DFT results

[DFT-PBE] AgPbOF (P4/nmm): formation energy from the elements = -0.96 eV atom⁻¹
[DFT-r2SCAN] CsIF2 (R-3m) (remark: doubtful: it includes the strain energy of another functional's geometry): formation energy from the elements = -2.03 eV atom⁻¹
[PBE+D2] vanadium(IV) oxide (Pnma) (remark: doubtful: it includes the strain energy of another functional's geometry): formation energy from the elements = -2.36 eV atom⁻¹; vs experiment: VO2 (monoclinic, P21/c): formation enthalpy -713.8 kJ/mol, or -2.466 eV/atom (298 K)
[DFT-PBE] SiHfSe4 (Cmmm): formation energy from the elements = -0.61 eV atom⁻¹
[DFT-PBE] HfZr3S8 (R-3m): formation energy from the elements = -1.26 eV atom⁻¹
[PBE+D3] Ga2InN2Sb (P3m1): formation energy from the elements = -0.24 eV atom⁻¹
[DFT-PBEsol] wurtzite ZnS (P63mc), started as wurtzite: formation energy from the elements = -0.81 eV atom⁻¹; vs experiment: ZnS (phase not stated): formation enthalpy -206 kJ/mol (298 K)
[PBE+U] monoclinic FePO4 (P21/c): formation energy from the elements = -2.34 eV atom⁻¹; vs experiment: FePO4 (heterosite, Pnma): formation enthalpy -299.6 kcal/mol
[DFT-PBE] NiPd2Si6 (P-3m1): formation energy from the elements = -0.22 eV atom⁻¹
[PET-OMat-S (machine-learned potential)] P3Sb (Pm) (remark: doubtful: it relaxed to a cell whose proportions differ from the given one's by over 8%): formation energy from the elements = 0.11 eV atom⁻¹
[DFT-r2SCAN] W2N (I41/amd) (remark: doubtful: it includes the strain energy of another functional's geometry): formation energy from the elements = -0.11 eV atom⁻¹; vs experiment: W2N (face-centred cubic, Fm-3m): formation enthalpy -17.2 kcal/mol
[SCAN] SnPbCs2I6 (P4/mmm) (remark: doubtful: it includes the strain energy of another functional's geometry): formation energy from the elements = -1.20 eV atom⁻¹
[rVV10] AlGa2In3Sb6 (Cm) (remark: doubtful: it includes the strain energy of another functional's geometry): formation energy from the elements = -0.09 eV atom⁻¹
[DFT-PBE] W3CrO12 (Pmmm): formation energy from the elements = -1.88 eV atom⁻¹
[vdW-DF-cx] Ir4SiGe3 (R3) (remark: doubtful: it includes the strain energy of another functional's geometry): formation energy from the elements = -0.24 eV atom⁻¹
[DFT (LDA)] Be2CaGe2 (P4/nmm): formation energy from the elements = -0.35 eV atom⁻¹
[DFT-r2SCAN] Al2GaInN4 (P-4m2): formation energy from the elements = -0.95 eV atom⁻¹
[PET-OMat-S (machine-learned potential)] ScRe5Sn2C2 (I4/mmm): formation energy from the elements = 0.25 eV atom⁻¹
[DFT-PBEsol] Pb3SnTi2O9 (Cmmm): formation energy from the elements = -2.07 eV atom⁻¹
[optB86b-vdW] Sn5Ge3O8 (P4mm), P4mm order with 17% unlike pairs (remark: doubtful: it includes the strain energy of another functional's geometry): formation energy from the elements = -1.39 eV atom⁻¹
[PBE+D3(BJ)] silver gallium ditelluride (Aem2): formation energy from the elements = -0.16 eV atom⁻¹; vs experiment: AgGaTe2 (I-42d): formation enthalpy -119.6 kJ/mol (298 K, EMF)
[DFT-PBEsol] Zn3LaSi2 (P6/mmm): formation energy from the elements = -0.22 eV atom⁻¹
[SCAN] RhRu (P-6m2): formation energy from the elements = 0.04 eV atom⁻¹
[DFT (LDA)] PdCo (P6_3/mmc): formation energy from the elements = 0.13 eV atom⁻¹
[DFT-PBE] NiFe (Pm-3m) (remark: doubtful: it includes the strain energy of another functional's geometry): formation energy from the elements = 0.10 eV atom⁻¹
[PET-OMat-S (machine-learned potential)] Al2AsSb (R3m): formation energy from the elements = -0.28 eV atom⁻¹
[DFT (LDA)] AgBiAsI (R3m): formation energy from the elements = -0.17 eV atom⁻¹
[AM05] TaTiSiGe (Pmmm) (remark: doubtful: it includes the strain energy of another functional's geometry): formation energy from the elements = -0.41 eV atom⁻¹
[optB88-vdW] CdI2-type platinum(IV) selenide (remark: doubtful: it relaxed to a cell whose proportions differ from the given one's by over 8%): formation energy from the elements = -0.36 eV atom⁻¹
[SevenNet-l3i5 (machine-learned potential)] MoTiN (P3m1): formation energy from the elements = -0.86 eV atom⁻¹
[DFT-PBE] pyrite-type CdSe2 (remark: doubtful: it includes the strain energy of another functional's geometry): formation energy from the elements = -0.33 eV atom⁻¹
[DFT-r2SCAN] TiInO3 (Pm-3m): formation energy from the elements = -2.28 eV atom⁻¹